DFT results

- amorphous InGaZnO<sub>4</sub>, O atom (of a hydroxyl; neighbours Ga at 1.88 Å (which has 4 O), Ga at 2.06 Å (6 O), In at 2.57 Å (6 O); H at 1.015 Å; 1.01 Å from the defect) at interstitial H (charge -1; as a hydroxyl; nearest metals Ga at 2.4 Å, Ga at 2.5 Å, Ga at 2.7 Å, In at 2.8 Å and Ga at 2.9 Å): r2SCAN meta-GGA (remark: not checked against measurements; a learned potential made the glass; it may ionize in a larger cell; metals trap two of the electrons, and in HSE06 such forms are almost never as stable as charge +1; without the cell's charged background, about 0.2 eV higher per unit of positive charge; with the core hole its sign may differ) ΔE<sub>B</sub>(O 1s, initial state) with respect to the pristine-film O average 0.86 eV, initial-state O 1s core-level binding energy shift relative to the same atom in the defect-free structure 1.42 eV
- clean (10-10) surface of Al<sub>0.5</sub>Ga<sub>0.5</sub>N, reaction NH3(g) → NH2* + H* (dissociative adsorption; NH2 goes to the Ga atom and H to the N atom) at two bonded surface atoms (bare Ga and bare N), 1.27 nm² cell: r2SCAN+rVV10 (remark: one random arrangement of the alloy) change in the transition-state energy on including ZPE, versus separated reactants -0.03 eV, difference in zero-point energy between the product and the separated reactants (product minus reactants) 0.07 eV
- In-Ga-Zn oxide (amorphous, 1:4:1 metal atomic ratio), O atom (bonded to 3 Ga; 1.55 Å from the defect) at interstitial H (charge +1; as a hydroxyl; nearest metals In at 2.4 Å, Ga at 2.5 Å, Ga at 2.6 Å, Ga at 2.8 Å and Ga at 3.0 Å): r2SCAN meta-GGA (remark: not checked against measurements; a learned potential made the glass; without the cell's charged background, about 0.2 eV higher per unit of positive charge; with the core hole its sign may differ) ΔE<sub>B</sub>(O 1s, initial state) with respect to the pristine-film O average -0.21 eV, initial-state O 1s core-level binding energy shift relative to the same atom in the defect-free structure 0.32 eV
- freestanding (011)-oriented ZrO<sub>2</sub> thin film 8 cation layers thick, cut from the ferroelectric orthorhombic Pca2_1 phase, polar axis c, with 2 H2O taken up on each face and 1 × (H⁺ taken off on the positive face and H⁺ added on the negative face) per 38 Å² cell: one-shot HSE06 on r2SCAN+rVV10 orbitals and geometries (remark: not checked against measurements) specific surface energy (mean of both faces, relative to the crystal and free H2O at 0 K) 0.26 J/m^2, E − E<sub>ref</sub> (ref.: bulk monoclinic P21/c with isolated H<sub>2</sub>O at 0 K) 138.2 meV per cation, energy of the parent bulk crystal relative to the bulk monoclinic (P21/c) phase 62.4 meV per cation
- NH2 adsorbed on Si(111), with one Cl on each top Si atom, coverage 0.87 per nm², intact: HSE06-D3//r2SCAN+rVV10 (remark: not checked against measurements; distant slab atoms move, so it may depend on the cell's size; at best metastable, as a reacted form is lower in r2SCAN+rVV10) adsorption energy, defined as E(adsorbate/surface) − E(surface) − E(free adsorbate) -1.22 eV
- reaction Ir(acac)3* + O* → Ir(CH3C(O)CC(CH3)O)(acac)2* + OH* on Ir(111) precovered with 5.0 O per nm², 1.61 nm² cell, acac: acetylacetonate: optB88-vdW//rev-vdW-DF2 (remark: the same calculation in rev-vdW-DF2 missed its lab check on clean surfaces' barriers; the barrier may be too high, as the path starts above the reactants' lowest state; the clean surface was searched harder than the layer; the clean surface's cell may differ in width) change in transition-state energy from the clean surface, with both energies relative to the gas 0.22 eV
- reaction Al(EtCp)I2* → Al(EtCp)I* + I* on Al/Ir-terminated IrAl(110): harmonic transition-state theory on r2SCAN+rVV10//rev-vdW-DF2 (remark: the same calculation in rev-vdW-DF2 missed its lab check on barriers; the barrier may be too low, as DFT didn't follow the whole path; the barrier may be far too high, as the path may not begin at the reactant's lowest pose) decadic logarithm of the forward rate coefficient in s⁻¹ at 200 °C 6.9, decadic logarithm of the forward rate coefficient in s⁻¹ at 300 °C 8.0, decadic logarithm of the forward rate coefficient in s⁻¹ at 400 °C 8.8, log10 of the site-normalized backward rate constant in s⁻¹ at unit coverages, 300 °C 3.6, log10 of the reactive sticking coefficient at 300 °C 0.0
- Ta in Im-3m, Si migration by the interstitial mechanism: r2SCAN meta-GGA Bader charge on Si in the most stable configuration -1.25 e, magnetic moment of Si in the lowest-energy state 0.0 μ_B, ΔV<sub>rel</sub> (ground state) 21.5 Å³, nearest silicon-tantalum separation in the lowest-energy state 2.31 Å
- isolated neutral Kr–Pd atom pair, lowest electronic state found, relative to the separate atoms: scalar-relativistic PBE0 (remark: not checked against measurements) two-body interaction energy at 1.3 Å separation 47.54 eV, two-body interaction energy at 1.4 Å separation 30.53 eV, two-body interaction energy at 1.5 Å separation 19.50 eV, two-body interaction energy at 1.6 Å separation 12.28 eV, two-body interaction energy at 1.8 Å separation 4.536 eV, two-body interaction energy at 2 Å separation 1.407 eV
- cubic yttrium oxide in Ia-3, fluorine atom occupying an oxygen lattice site (F<sub>O</sub>), charge +1: r2SCAN meta-GGA (remark: such values missed their lab check) O 1s core-electron binding energy shift ΔCEBE referenced to defect-free bulk (initial-state model, mean of 4 atoms at a distance of 2.9 Å from the defect centre) 0.37 eV, defect-induced change in the 1s binding energy of one oxygen atom 3.0 Å from the center of the defect (initial-state model, relative to the perfect crystal) 0.36 eV, defect-induced change in the 1s binding energy of one oxygen atom 3.4 Å from the center of the defect (initial-state model, relative to the perfect crystal) 0.29 eV, O 1s core-electron binding energy shift ΔCEBE referenced to defect-free bulk (initial-state model, mean of 3 atoms at a distance of 3.5 Å from the defect centre) 0.30 eV, O 1s core-electron binding energy shift ΔCEBE referenced to defect-free bulk (initial-state model, mean of 2 atoms at a distance of 3.7 Å from the defect centre) 0.28 eV, defect-induced change in the 1s binding energy of one oxygen atom 4.5 Å from the center of the defect (initial-state model, relative to the perfect crystal) 0.37 eV
- halite-type AlN with gallium replacing 8.33% of the host cations, stress-free, one quasi-random Al44Ga4N48 cell: r2SCAN+rVV10 (remark: this method missed its lab check) energy above the wurtzite phase 365.3 meV per formula unit
- Ge(100)-p(2×2) with tilted dimers and no adsorbates, reaction HfCl4 → HfCl3* + Cl* (dissociative adsorption), 1.28 nm² cell: r2SCAN+rVV10 TS distance between the Hf and Ge atoms that become bonded 2.66 Å, TS distance between the Cl and Ge atoms that become bonded 2.23 Å, TS bond length of the Hf–Cl bond that is cleaved 3.67 Å, lower bound on ν‡ (imaginary mode, absolute value) 30 cm^-1
- Si-centred dangling bond with C₃ back-bonds near the nitrogen-incorporated SiO<sub>2</sub>/4H-SiC polar-face interfaces, 0.7 Å into the 4H-SiC from interface 1, the Si face, (0001), of 4H-SiC against nitrided SiO2, total charge 0, reaction: Si• + HF → Si-F + H: HISS (remark: one path at one site in one model; the products have a lower arrangement; not checked against measurements) activation energy for the reverse reaction, E<sub>a</sub>,r 1.19 eV
- reaction SiCl2SiCl3* → SiCl3* + SiCl2* on Si-terminated C54-TiSi2(111) precovered with 8.8 Si per nm², 1.36 nm² cell: r2SCAN+rVV10//rev-vdW-DF2 (remark: the same calculation in rev-vdW-DF2 missed its lab check on clean surfaces' barriers; the barrier may be too high, as the path starts above the reactants' lowest state) activation barrier relative to the adsorbed reactant 1.15 eV, reverse activation barrier from the separately adsorbed products 1.53 eV, change in transition-state energy from the clean surface, with both energies relative to the gas 0.67 eV
- reaction Rh(cod)* → Rh(cyclo[CH2CH2CHCHCH2CHCHCH])* + H* on Rh(111), cod: 1,5-cyclooctadiene: harmonic transition-state theory on RPBE//rev-vdW-DF2 decadic logarithm of the forward rate coefficient in s⁻¹ at 200 °C -0.8, decadic logarithm of the forward rate coefficient in s⁻¹ at 300 °C 1.5, decadic logarithm of the forward rate coefficient in s⁻¹ at 400 °C 3.2, log10 of the site-normalized backward rate constant in s⁻¹ at unit coverages, 300 °C 2.3
- O vacancy near the amorphous HfO<sub>2</sub>/amorphous InGa<sub>3</sub>Zn<sub>2</sub>O<sub>8</sub> interface, 6.3 Å into the amorphous InGa3Zn2O8 from interface 1, total charge +1, reaction: H in the O vacancy → the vacancy + H on a nearby anion: HSE06 hybrid DFT (remark: one path at one site in one model; the products have a lower arrangement; not checked against measurements) activation energy for the reverse reaction, E<sub>a</sub>,r 1.11 eV, ΔE = E<sub>final</sub> − E<sub>initial</sub> 0.02 eV
- 180° wall between polar domains on the (21-30) plane of wurtzite BN, an IDB* with a kink every 2½ cells, whose step moves those kinks, at -2% biaxial strain across the polar axis: GGA-PBEsol (remark: not checked against measurements) γ<sub>DW</sub> 1016.9 mJ/m², domain-wall motion barrier per unit wall area 650.9 mJ/m², difference in polarization between the domains on either side of the wall 441.7 μC/cm²
- isolated neutral Ar–Lu atom pair, lowest electronic state found: scalar-relativistic r2SCAN HOMO level at 0.3 Å separation -3.46 eV, HOMO level at 0.35 Å separation -2.67 eV, HOMO level at 0.4 Å separation -2.83 eV, HOMO level at 0.45 Å separation -3.22 eV, HOMO level at 0.5 Å separation -3.17 eV, HOMO level at 0.6 Å separation -3.21 eV
- amorphous indium zinc oxide with an atomic In:Zn ratio of 1:3, O atom (bonded to 2 In and 2 Zn; 2.82 Å from the defect) at an O vacancy holding one H (charge -1; as H on metal; the missing O was bonded to 3 In and 1 Zn; nearest metals In at 1.7 Å, Zn at 2.0 Å, Zn at 2.2 Å, Zn at 2.7 Å and Zn at 3.0 Å): LAK on r2SCAN geometries (remark: such values missed their lab check; a learned potential made the glass; it may ionize in a larger cell; metals trap two of the electrons, and in HSE06 such forms are almost never as stable as charge +1) ¹⁷O quadrupolar coupling constant C_Q 1.70 MHz
- the reaction CH3N* → CH2N* + H* on Al/Sc-terminated Al3Sc(111): harmonic transition-state theory on r2SCAN+rVV10//rev-vdW-DF2 (remark: the same calculation in rev-vdW-DF2 missed its lab check on barriers) decadic logarithm of the forward rate coefficient in s⁻¹ at 200 °C 3.7, decadic logarithm of the forward rate coefficient in s⁻¹ at 300 °C 5.3, decadic logarithm of the forward rate coefficient in s⁻¹ at 400 °C 6.4, log10 of the site-normalized backward rate constant in s⁻¹ at unit coverages, 300 °C 10.3
- Si0.5Ge0.5(100)-(2×1), with one H on each dimer atom, then modified (H replaced by F: 0.8 per nm²), recoil ejection of F from the surface, kick along the outward normal to the F atom, which has 1 F-Si bond to the surface and lies 0.06 Å below the highest atom, 1.22 nm² cell at 0 K, one trajectory after a recoil of 6.773 eV: r2SCAN molecular dynamics restoring force on F at 6.77 fs 3.82 eV/Å, restoring force on F at 14.83 fs 2.91 eV/Å, restoring force on F at 23.83 fs 2.11 eV/Å, restoring force on F at 35.83 fs 1.12 eV/Å, restoring force on F at 49.33 fs 0.51 eV/Å, restoring force on F at 64.33 fs 0.19 eV/Å
- surface reaction W(CH<sub>3</sub>)Br_ads → WBr_ads + CH<sub>3</sub>_ads over W(110): harmonic transition-state theory on RPBE//rev-vdW-DF2 decadic logarithm of the forward rate coefficient in s⁻¹ at 200 °C 2.9, decadic logarithm of the forward rate coefficient in s⁻¹ at 300 °C 4.6, decadic logarithm of the forward rate coefficient in s⁻¹ at 400 °C 5.9, log10 of the site-normalized backward rate constant in s⁻¹ at unit coverages, 300 °C 4.6
- O vacancy with 2 La occupying the place of 2 neighboring Hf in the interfacial region of amorphous HfO<sub>2</sub> on amorphous In<sub>3</sub>GaZn<sub>2</sub>O<sub>8</sub>, 0.1 Å into the amorphous HfO2 from interface 1: HSE06 hybrid DFT (remark: one site in one model) net spin polarization N↑ − N↓ in charge state +2 0.00 μ_B
- bare amorphous Al2O3, reaction Hf(NMe2)4 → Hf(NMe2)3* + NMe2* (Hf(NMe2)4 = tetrakis(dimethylamido)hafnium) at a full inhibitor layer of (dimethylamino)trimethylsilane (bound by SiMe3(NMe2) → SiC4H12N* + CH3*; 0.9 per nm²), 1.11 nm² cell: HSE06-D3(BJ)//r2SCAN+rVV10 (remark: not checked against measurements; an unconfirmed saddle; one patch of a glass that a learned potential made) transition-state energy relative to the separated reactants 0.17 eV, activation barrier from the adsorbed state 1.47 eV